According to r2SCAN, Co₂NbV (space group P4/mmm, #123) has a mean density of states in a window of roughly ±0.4 eV centred on EF of 1.108 states/eV per atom, a maximum phonon frequency at Γ (simulation cell) of 302.4 cm⁻¹ and a CoV–CoNb mixing energy (P4/mmm endmembers as reference) of 22.25 meV atom⁻¹.